[r2SCAN] Ba5Sb3 in P63/mcm: enthalpy of formation = -1.3 eV per atom
[r2SCAN] TlPaF6 in R-3: enthalpy of formation = -3.5 eV per atom
[r²SCAN+rVV10] HgB2S4 in R-3: enthalpy of formation = -0.4 eV per atom
[r²SCAN+D4] SiH2F2 in P21/c: enthalpy of formation = -1.7 eV per atom
[r2SCAN] HfS3 in P21/m: enthalpy of formation = -1.4 eV per atom
[r2SCAN] InReO4 in I41/a: enthalpy of formation = -1.6 eV per atom
[HSE06] Li2CO3 in P42mc: enthalpy of formation = -2.0 eV per atom [experiment: Li2CO3 (C2/c): formation enthalpy = -1215.9 kJ/mol (298 K)]
[r2SCAN] Cs5Au7As4 in P-3m1: enthalpy of formation = -0.5 eV per atom
[r2SCAN] LuAcWO6 in P-6c2: enthalpy of formation = -3.2 eV per atom
[r²SCAN+D3] MgF2·4H2O in I4/m: enthalpy of formation = -1.6 eV per atom
[r2SCAN] Cs2Pb2S3 in R32: enthalpy of formation = -0.9 eV per atom
[r²SCAN+rVV10] ThOsCl in P-3m1: enthalpy of formation = -1.2 eV per atom
[PBE] K2Zn3S4 in Ibam: enthalpy of formation = -1.0 eV per atom
[PBE] Hf3Ta5Rh10Al2 in P4/mmm: enthalpy of formation = -0.7 eV per atom
[r²SCAN+rVV10] Cs2AgCrCl6 double perovskite in Fm-3m: enthalpy of formation = -1.8 eV per atom
[PBEsol] Cr3IrN in P-4m2: enthalpy of formation = -0.4 eV per atom
[r²SCAN+rVV10] gamma-Li3N: enthalpy of formation = -0.3 eV per atom [experiment: Li3N (P6/mmm): formation enthalpy = -39.42 kcal/mol (298.15 K, weighted mean of two determinations, solution calorimetry)]
[r2SCAN] wurtz-stannite AgCd2GaS4: enthalpy of formation = -0.7 eV per atom
[PBE] CaC2O4Cl2 in Fdd2: enthalpy of formation = -1.7 eV per atom
[r²SCAN+U] KSrCoF6 in Cm: enthalpy of formation = -3.1 eV per atom
[HSE06] cubic perovskite CsSrCl3: enthalpy of formation = -2.5 eV per atom
[r²SCAN+rVV10] LiNbCl6 in R-3: enthalpy of formation = -1.7 eV per atom
[r2SCAN] Ca5Sn3 in I4/mcm: enthalpy of formation = -0.8 eV per atom
[r²SCAN+rVV10] Sc(OH)2Br in Pna21: enthalpy of formation = -2.1 eV per atom